{"compound": "Sn in Si(001) at +3.8% strain under H at Δμ = 0 eV", "method": "LDA", "clearing threshold in Δμ [eV]": -1.06, "average surface stress τ_avg [N/m]": -0.682, "distance to the nearest phase boundary [eV]": 0.14}
{"compound": "(001) surface of Al-containing Ge at +3% strain and a relative Br chemical potential of −0.4 eV", "method": "r2SCAN meta-GGA", "clearing threshold in Δμ [eV]": -0.877, "average surface stress τ_avg [N/m]": -0.0482, "distance to the nearest phase boundary [eV]": 0.44, "energy of the segregated relative to the unsegregated state [eV]": -0.361}
{"compound": "Si in Ge(001) under Cl at Δμ = −0.05 eV", "method": "r2SCAN meta-GGA", "clearing threshold in Δμ [eV]": -0.842, "distance to the nearest phase boundary [eV]": 0.76, "energy of the segregated relative to the unsegregated state [eV]": -0.343}